1. BaPtO3 (barium platinate) (Pm-3m): r²SCAN bulk elastic modulus 163 GPa
2. antiperovskite Lu3AlC (Pm-3m): r²SCAN bulk elastic modulus 95 GPa
3. Ti6In2O (C2/m): r²SCAN bulk elastic modulus 118 GPa
4. Y2CuS (Cmcm): r²SCAN bulk elastic modulus 85 GPa
5. SrAg6Sn2 (P4/mmm): r²SCAN bulk elastic modulus 68 GPa
6. Ag2MgGeO4 (I-4): r²SCAN bulk elastic modulus 103 GPa
7. ScAgAl2 (P4/mmm): r²SCAN bulk elastic modulus 93 GPa
8. perovskite sodium iron trifluoride: r2SCAN+U bulk elastic modulus 71 GPa
9. Sr3Zn4Al2 (C2/m): GGA-PBEsol bulk elastic modulus 42 GPa
10. Hf3ZrN2 (Pm): r²SCAN bulk elastic modulus 194 GPa
11. Fe5Pt4 (I4/mmm): r²SCAN bulk elastic modulus 208 GPa
12. Mg3SnO (Pm-3m): r²SCAN bulk elastic modulus 79 GPa
13. MgCdZn2Te4 (I-42m): r²SCAN bulk elastic modulus 44 GPa
14. Sr2Bi2O2S3 (C2/m): r²SCAN bulk elastic modulus 49 GPa
15. Nd5GaTe4 (I4/m): r2SCAN+rVV10 bulk elastic modulus 61 GPa
16. T′-samarium copper oxide: r²SCAN bulk elastic modulus 157 GPa
17. Lu2Sn2O7 (lutetium stannate) (Fd-3m): r²SCAN bulk elastic modulus 192 GPa
18. SrAuIn (Pnma): r2SCAN+rVV10 bulk elastic modulus 59 GPa
19. Ca2Si5N8 (Cc): r²SCAN bulk elastic modulus 175 GPa
20. PtSn4 (Ccce): r²SCAN bulk elastic modulus 71 GPa
21. MnGe2Se4 (R-3m): r²SCAN bulk elastic modulus 33 GPa
22. ZrCuSn (Pnma): r²SCAN bulk elastic modulus 122 GPa
23. Ag2In2SeS3 (C2): r2SCAN+rVV10 bulk elastic modulus 58 GPa
24. NiBe2 (Fddd): r²SCAN bulk elastic modulus 171 GPa